Simulation summary

compound & space group & theory & remark & mixing energy relative to CuPN2 and CuPAs2 in the I-42d structure [meV per atom] \\
\hline
Cu4P4As7N & P1, No. 1 & DFT (r2SCAN) & - & 104.2 \\
Cu4P4As3N5 & P1, No. 1 & DFT (PBEsol) & doubtful: the cell and its end members may not have kept one structure & 195.4 \\